r2SCAN gives ordered ZnS0.5Se0.5 [#160] (at 3 GPa) (remark: doubtful: it includes the strain energy of another functional's geometry) an enthalpy difference with respect to the P3m1 structure of -1.63 meV per atom.